Computed values

Compound & Space group & Functional & Remark & Enthalpy of mixing ΔH_mix from the Fm-3m end members Ba2ZnTeO6 and Sr2ZnTeO6 [meV atom⁻¹] \\
\hline
cubic BaSrZnTeO6 & F-43m & PBEsol+U & doubtful: the cell and its end members may not have kept one structure & 8.273 \\